Relaxed structures from a DFT study of As on In's site at the P core of the 30° Shockley partial in InP (F-43m)

They can include metastable forms and reference structures, such as a clean host or a free molecule. Learned potentials proposed many of the starting structures, and made any amorphous part.

The defect in the dipole's cell (AsIn287P288, charge +2), relaxed in r2SCAN:
576
Lattice="22.3452 -20.4671 0.9988 21.172 20.4671 -0.9253 0 0 16.707" pbc="T T T"
P 13.009 9.789 -0.405
In 27.568 7.234 -0.258
P 27.55 9.817 -0.26
In 15.437 10.633 -0.275
In 29.967 10.618 -0.349
P 17.894 6.382 -0.227
P 25.16 6.39 -0.198
In 20.314 7.224 -0.193
P 20.288 9.78 -0.207
In 22.699 10.626 -0.204
P 15.471 13.194 -0.249
P 22.71 13.183 -0.163
In 17.893 14.045 -0.171
In 25.106 14.042 -0.2
In 25.228 3.826 -0.137
P 17.965 16.602 -0.075
P 25.119 16.592 -0.111
In 20.384 17.473 -0.054
In 15.859 0.429 0.034
In 22.949 0.419 0.022
P 13.511 -0.512 0.142
In 28.001 -2.984 0.234
In 13.599 -3.06 0.288
P 30.531 -7.231 0.391
P 32.978 -3.742 0.369
As 11.165 -6.498 0.498
In 32.952 -6.322 0.484
P 11.203 -4.175 0.503
P 8.908 -7.224 0.61
In 6.319 -2.993 0.744
In 35.417 -2.926 0.85
P 6.405 -0.442 0.878
In 4.063 0.475 0.998
P 42.967 -0.438 1.104
In 40.569 0.425 1.171
P 4.415 3.004 1.247
P 35.623 -0.392 1.282
In 6.87 3.82 1.305
P 6.929 6.376 1.421
In 35.929 3.882 1.522
P 10.007 -0.717 1.633
P 35.972 6.441 1.564
In 9.364 7.204 1.618
P 11.893 2.903 1.718
P 33.524 3.128 1.69
In 31.144 7.257 1.702
P 31.124 9.821 1.743
In 11.798 10.673 1.664
In 14.304 3.822 1.847
P 14.246 6.376 1.763
P 28.76 6.383 1.826
P 16.657 9.785 1.823
In 26.317 10.619 1.84
In 28.826 3.815 1.885
P 21.529 6.378 1.901
In 16.671 7.228 1.851
In 23.94 7.221 1.891
P 23.913 9.781 1.878
In 19.076 10.633 1.879
P 19.098 13.191 1.92
P 26.344 13.178 1.852
In 21.509 14.046 1.935
P 31.266 -0.456 1.978
P 19.185 2.977 1.953
P 26.427 2.967 1.955
In 21.601 3.823 1.967
P 21.563 16.603 2.031
In 23.965 17.476 2.006
P 24.176 -0.443 2.108
In 19.355 0.432 2.133
In 26.578 0.41 2.069
P 16.947 -0.422 2.187
In 12.252 0.401 2.15
P 19.533 -17.481 2.301
In 21.94 -16.619 2.252
P 22.009 -14.061 2.338
In 24.425 -13.211 2.342
In 22.001 -6.392 2.341
P 21.929 -3.838 2.262
In 17.122 -2.966 2.299
In 24.347 -2.994 2.269
In 33.51 0.657 2.334
In 17.208 -13.202 2.399
P 24.448 -10.653 2.373
P 17.21 -10.642 2.431
In 19.623 -9.797 2.376
In 26.871 -9.81 2.417
P 26.857 -7.251 2.385
P 19.581 -7.24 2.361
In 14.772 -6.372 2.402
P 14.709 -3.834 2.42
P 29.234 -3.842 2.356
In 31.655 -2.955 2.394
In 12.35 -9.848 2.516
P 12.275 -7.211 2.457
In 29.281 -6.399 2.46
In 9.927 -3.143 2.531
P 31.731 -10.689 2.562
P 34.167 -7.219 2.6
In 7.554 -6.405 2.761
In 36.601 -6.397 2.828
P 7.528 -3.875 2.787
In 7.835 0.408 2.815
P 36.66 -3.837 2.921
In 39.104 -3.005 3.02
P 2.98 -0.437 3.104
P 39.373 -0.455 3.241
In 0.586 0.439 3.165
In 36.981 0.376 3.353
P 8.149 2.908 3.375
P 37.101 2.965 3.576
In 10.6 3.723 3.747
P 10.59 6.303 3.727
In 34.764 7.291 3.651
In 32.38 3.98 3.805
P 32.345 6.517 3.796
In 13.005 7.215 3.834
P 13.01 9.786 3.772
In 29.911 10.632 3.847
In 27.551 7.22 3.919
P 27.518 9.782 3.92
In 15.435 10.639 3.901
P 15.46 13.202 3.929
P 15.53 2.975 3.972
P 30.036 2.966 3.961
In 17.96 3.823 4.028
In 25.217 3.814 4.037
P 17.892 6.377 3.951
P 25.148 6.373 3.977
In 20.312 7.224 3.985
P 20.292 9.782 3.967
In 22.704 10.632 3.972
P 22.735 13.192 4.004
In 17.884 14.045 4.01
In 25.142 14.052 3.971
In 30.124 0.381 4.105
P 22.813 2.966 4.062
P 17.944 16.603 4.115
P 25.183 16.611 4.063
In 20.36 17.468 4.129
P 27.733 -0.455 4.196
P 20.58 -0.439 4.206
In 15.672 0.438 4.242
In 22.978 0.415 4.187
P 23.136 -17.472 4.339
In 25.555 -16.61 4.342
In 20.724 -2.989 4.344
In 18.321 -16.629 4.399
P 25.632 -14.055 4.435
In 20.801 -13.211 4.432
P 23.204 -7.245 4.437
In 18.355 -6.391 4.435
P 18.313 -3.839 4.38
P 25.564 -3.85 4.377
In 27.986 -2.998 4.418
P 13.227 -0.426 4.378
P 18.391 -14.063 4.478
In 28.059 -13.213 4.499
P 28.095 -10.652 4.517
P 20.814 -10.649 4.466
In 16.002 -9.8 4.518
In 23.232 -9.802 4.458
P 15.925 -7.245 4.497
In 25.629 -6.405 4.462
P 32.993 -3.73 4.543
In 13.489 -2.962 4.496
P 13.581 -10.606 4.597
In 30.523 -9.797 4.629
P 30.535 -7.225 4.568
In 11.07 -6.327 4.683
In 32.956 -6.314 4.659
P 11.07 -3.758 4.709
P 8.729 -7.276 4.811
In 6.409 -2.986 4.939
In 35.458 -2.967 5.022
P 6.74 -0.44 5.008
In 4.288 0.434 5.141
In 33.597 0.653 5.131
P 42.885 -0.44 5.295
In 40.493 0.431 5.375
P 4.452 2.983 5.413
P 35.844 -0.467 5.486
In 6.891 3.812 5.46
P 6.94 6.373 5.581
In 35.949 3.912 5.672
P 35.966 6.472 5.733
In 9.369 7.206 5.785
In 11.8 10.676 5.839
P 11.847 2.892 5.929
P 33.567 3.108 5.861
P 14.235 6.364 5.946
In 31.133 7.281 5.903
P 31.125 9.831 5.916
In 14.28 3.804 6.036
In 28.812 3.817 6.029
P 28.753 6.381 5.999
In 16.663 7.222 6.026
P 16.654 9.781 5.996
In 26.302 10.611 6.019
P 19.192 2.977 6.127
P 26.416 2.963 6.129
In 21.606 3.82 6.143
P 21.526 6.374 6.077
In 23.936 7.214 6.066
P 23.9 9.771 6.058
In 19.075 10.629 6.053
P 19.105 13.187 6.088
P 26.298 13.168 6.059
In 21.518 14.045 6.101
P 31.472 -0.383 6.18
P 21.573 16.603 6.194
In 23.975 17.48 6.165
P 24.147 -0.451 6.3
P 16.973 -0.431 6.283
In 19.372 0.43 6.269
In 26.539 0.407 6.271
In 21.925 -16.614 6.432
P 21.921 -3.841 6.447
P 19.515 -17.476 6.479
P 22.001 -14.056 6.516
In 24.417 -13.2 6.521
P 24.446 -10.643 6.55
P 19.555 -7.234 6.532
In 21.98 -6.396 6.515
P 14.716 -3.849 6.54
P 29.261 -3.818 6.529
In 17.112 -2.976 6.458
In 24.339 -3 6.45
In 17.205 -13.185 6.573
P 17.192 -10.626 6.609
In 19.608 -9.791 6.554
In 26.872 -9.8 6.596
P 26.864 -7.24 6.562
In 14.755 -6.398 6.608
In 29.292 -6.381 6.636
In 31.684 -2.909 6.569
In 12.106 0.418 6.573
P 31.734 -10.688 6.734
In 12.363 -9.827 6.704
P 12.357 -7.272 6.674
P 34.166 -7.218 6.777
In 7.513 -6.45 6.924
In 9.913 -3.089 6.941
In 36.6 -6.399 7.018
P 7.526 -3.907 7.008
P 36.648 -3.842 7.128
In 39.084 -2.987 7.209
P 3.009 -0.428 7.194
In 7.681 0.457 7.24
In 0.609 0.438 7.282
P 39.309 -0.433 7.465
In 36.917 0.468 7.606
P 8.096 2.969 7.582
P 9.934 -0.621 7.748
P 37.094 3.03 7.761
In 34.754 7.286 7.842
In 10.564 3.755 7.943
P 10.581 6.328 7.908
P 13.012 9.794 7.948
In 32.364 3.894 7.952
P 32.351 6.453 7.96
In 13.003 7.224 8.011
In 29.896 10.629 8.011
P 15.56 2.982 8.144
P 29.998 2.994 8.127
P 17.897 6.391 8.126
In 27.543 7.204 8.095
P 20.285 9.782 8.146
P 27.509 9.764 8.095
In 15.441 10.636 8.079
In 22.695 10.625 8.15
P 15.477 13.197 8.105
In 30.178 0.444 8.21
P 22.811 2.963 8.243
In 17.975 3.842 8.198
In 25.218 3.809 8.217
P 25.139 6.366 8.156
In 20.316 7.227 8.161
P 22.701 13.182 8.191
In 17.901 14.046 8.182
In 25.098 14.036 8.157
P 25.129 16.589 8.243
P 27.784 -0.441 8.342
P 17.966 16.604 8.277
In 20.386 17.471 8.301
P 20.536 -0.433 8.393
In 22.944 0.41 8.376
In 15.868 0.454 8.388
P 23.143 -17.474 8.503
In 25.564 -16.612 8.5
In 20.708 -2.983 8.523
P 13.529 -0.47 8.495
In 18.329 -16.613 8.584
P 25.636 -14.057 8.599
In 20.798 -13.203 8.611
P 20.81 -10.642 8.64
In 23.229 -9.798 8.635
P 23.199 -7.241 8.61
In 18.358 -6.386 8.629
In 25.626 -6.4 8.636
P 18.296 -3.831 8.559
P 25.575 -3.844 8.551
In 13.553 -3.017 8.647
In 27.998 -2.986 8.587
P 18.387 -14.049 8.655
In 28.066 -13.224 8.665
P 28.096 -10.66 8.689
In 15.981 -9.792 8.706
P 15.942 -7.233 8.702
P 30.532 -7.23 8.744
P 32.978 -3.74 8.722
P 13.566 -10.615 8.803
In 30.523 -9.803 8.804
In 11.17 -6.56 8.844
In 32.953 -6.321 8.837
P 11.235 -4.048 8.853
P 8.742 -7.293 8.974
In 6.337 -2.999 9.1
In 35.418 -2.923 9.203
P 6.394 -0.441 9.233
In 4.058 0.473 9.353
P 42.967 -0.439 9.458
In 40.57 0.427 9.523
P 35.623 -0.389 9.634
P 4.411 3.004 9.601
In 6.859 3.839 9.659
P 6.927 6.391 9.775
In 35.923 3.901 9.877
P 35.958 6.464 9.923
P 9.98 -0.63 9.989
P 33.523 3.129 10.042
In 9.364 7.209 9.972
In 11.8 10.676 10.018
P 11.898 2.929 10.072
P 14.249 6.388 10.118
In 31.139 7.269 10.051
P 31.128 9.821 10.076
In 14.309 3.836 10.198
In 28.824 3.811 10.239
P 28.759 6.376 10.177
In 16.675 7.234 10.206
In 23.934 7.216 10.244
P 16.66 9.79 10.179
P 23.901 9.774 10.234
In 19.079 10.636 10.235
In 26.303 10.617 10.185
P 26.307 13.176 10.229
P 31.266 -0.455 10.332
P 19.185 2.977 10.307
P 26.425 2.962 10.309
In 21.599 3.82 10.321
P 21.524 6.375 10.256
P 19.104 13.193 10.277
In 21.518 14.045 10.296
In 26.577 0.406 10.424
P 21.567 16.602 10.386
In 23.971 17.47 10.357
P 16.951 -0.422 10.536
P 24.174 -0.447 10.462
In 12.249 0.426 10.492
In 19.355 0.431 10.486
In 21.939 -16.618 10.604
P 21.927 -3.84 10.615
In 17.113 -2.97 10.649
In 24.345 -2.998 10.623
P 19.532 -17.479 10.65
P 22.008 -14.059 10.687
In 24.425 -13.21 10.694
P 24.446 -10.652 10.723
In 19.607 -9.792 10.732
P 26.854 -7.252 10.735
P 19.561 -7.236 10.719
In 21.985 -6.394 10.696
P 29.233 -3.841 10.709
In 31.654 -2.954 10.747
In 33.511 0.659 10.685
In 17.197 -13.189 10.755
P 17.191 -10.629 10.786
In 26.87 -9.811 10.769
In 14.748 -6.394 10.804
In 29.279 -6.399 10.812
P 14.715 -3.842 10.755
In 9.952 -3.09 10.82
P 31.733 -10.685 10.916
In 12.362 -9.82 10.925
P 12.352 -7.264 10.999
P 34.169 -7.217 10.953
In 7.52 -6.434 11.053
P 7.561 -3.888 11.132
In 36.603 -6.396 11.18
In 7.825 0.438 11.159
P 36.661 -3.836 11.273
In 39.106 -3.005 11.372
P 2.98 -0.44 11.461
In 0.588 0.437 11.519
P 39.374 -0.455 11.593
In 36.982 0.376 11.703
P 8.139 2.93 11.73
P 37.101 2.965 11.921
In 34.764 7.292 12.034
In 10.595 3.727 12.1
P 10.589 6.307 12.084
P 32.344 6.514 12.144
P 13.01 9.787 12.127
In 32.38 3.978 12.157
In 13.005 7.216 12.189
In 29.91 10.632 12.162
P 15.53 2.975 12.324
P 30.036 2.965 12.316
P 17.892 6.377 12.306
P 25.148 6.373 12.329
In 20.312 7.224 12.34
In 27.55 7.219 12.263
P 20.293 9.783 12.325
P 27.517 9.781 12.265
In 15.435 10.64 12.257
In 22.705 10.632 12.328
P 15.46 13.203 12.283
In 25.148 14.051 12.343
P 22.813 2.966 12.417
In 17.96 3.823 12.38
In 25.217 3.814 12.389
P 22.74 13.193 12.376
In 17.884 14.044 12.365
P 25.189 16.611 12.419
In 22.979 0.415 12.541
In 30.124 0.381 12.46
P 17.945 16.602 12.468
In 20.361 17.468 12.482
P 27.733 -0.455 12.55
P 20.581 -0.44 12.561
In 15.673 0.436 12.584
P 23.135 -17.473 12.691
In 18.321 -16.63 12.749
In 25.554 -16.61 12.696
P 18.318 -3.841 12.73
P 25.565 -3.85 12.731
In 20.728 -2.989 12.698
P 13.229 -0.429 12.716
P 18.392 -14.064 12.824
P 25.632 -14.055 12.788
In 20.802 -13.211 12.783
P 20.815 -10.65 12.813
In 23.233 -9.802 12.809
P 23.206 -7.245 12.786
In 18.361 -6.392 12.815
In 25.63 -6.405 12.814
In 13.489 -2.966 12.807
In 27.987 -2.998 12.772
In 28.058 -13.212 12.857
P 28.095 -10.651 12.871
In 16 -9.8 12.889
P 15.931 -7.245 12.896
P 30.535 -7.224 12.92
P 32.993 -3.73 12.896
P 13.58 -10.606 13.007
In 30.523 -9.797 12.983
In 11.07 -6.327 13.031
In 32.956 -6.313 13.012
P 11.069 -3.758 13.034
P 8.729 -7.276 13.133
In 6.417 -2.989 13.246
In 35.459 -2.969 13.374
P 6.747 -0.443 13.353
In 4.295 0.432 13.495
In 33.597 0.649 13.484
P 42.887 -0.441 13.649
In 40.495 0.429 13.728
P 35.845 -0.469 13.837
P 4.451 2.982 13.767
In 6.89 3.809 13.821
P 6.939 6.37 13.941
In 35.955 3.891 14.028
P 35.981 6.447 14.091
In 9.367 7.206 14.14
P 33.568 3.105 14.213
P 31.117 9.823 14.245
In 11.798 10.675 14.193
P 11.842 2.873 14.282
P 14.232 6.355 14.3
P 28.753 6.387 14.35
In 31.136 7.263 14.25
In 14.275 3.793 14.388
In 28.813 3.82 14.383
P 21.532 6.377 14.432
In 16.659 7.217 14.38
In 23.943 7.219 14.419
P 16.652 9.777 14.351
P 23.913 9.778 14.414
In 19.073 10.627 14.409
In 26.316 10.614 14.362
P 19.102 13.186 14.446
P 26.348 13.171 14.436
P 31.473 -0.383 14.534
P 19.192 2.977 14.481
P 26.417 2.967 14.483
In 21.607 3.822 14.497
In 21.513 14.046 14.46
P 21.572 16.603 14.549
In 23.973 17.484 14.511
P 16.97 -0.434 14.633
In 19.372 0.43 14.622
In 26.54 0.411 14.625
P 24.149 -0.448 14.654
P 19.516 -17.479 14.829
In 21.926 -16.616 14.784
P 21.926 -3.84 14.802
In 17.127 -2.976 14.805
In 24.343 -2.997 14.805
P 22.004 -14.058 14.866
In 17.216 -13.199 14.928
In 24.419 -13.2 14.873
P 24.449 -10.643 14.901
In 19.625 -9.797 14.909
P 19.581 -7.24 14.892
P 26.867 -7.24 14.914
In 22 -6.394 14.871
P 14.715 -3.847 14.871
P 29.262 -3.818 14.883
In 31.685 -2.91 14.923
In 12.111 0.392 14.91
P 17.212 -10.64 14.961
In 26.874 -9.8 14.95
In 14.777 -6.379 15.004
In 29.294 -6.381 14.989
P 31.733 -10.689 15.089
In 12.346 -9.847 15.111
P 34.164 -7.219 15.13
P 12.267 -7.216 15.214
In 7.558 -6.427 15.221
In 9.893 -3.143 15.229
In 36.598 -6.4 15.371
P 7.504 -3.902 15.355
P 36.647 -3.842 15.482
P 3.013 -0.426 15.549
In 39.084 -2.991 15.562
In 0.612 0.439 15.636
In 7.704 0.421 15.586
P 39.314 -0.438 15.818
P 8.107 2.939 15.934
In 36.92 0.454 15.96
P 9.957 -0.703 16.097
P 37.101 3.014 16.115
In 34.766 7.249 16.194
In 10.567 3.746 16.296
In 32.367 3.887 16.306
P 10.58 6.319 16.261
P 32.354 6.45 16.313
In 13.001 7.218 16.365
P 15.549 2.959 16.498
P 29.999 2.997 16.48
In 30.179 0.445 16.564
P 22.82 2.974 16.597
In 17.966 3.83 16.552
P 20.539 -0.428 16.746
P 27.785 -0.438 16.696
P 23.143 -17.474 16.857
In 18.334 -16.622 16.937
In 25.564 -16.613 16.854
P 18.298 -3.83 16.912
P 25.578 -3.841 16.905
In 20.715 -2.978 16.876
P 18.398 -14.059 17.008
P 25.636 -14.058 16.954
In 20.807 -13.209 16.964
In 28.066 -13.226 17.023
P 28.096 -10.662 17.045
P 20.824 -10.648 16.994
In 23.24 -9.799 16.989
P 23.213 -7.242 16.965
In 18.393 -6.383 16.98
In 25.637 -6.397 16.991
In 16.015 -9.815 17.057
P 15.975 -7.252 17.053
P 13.597 -10.644 17.154
In 30.522 -9.804 17.158
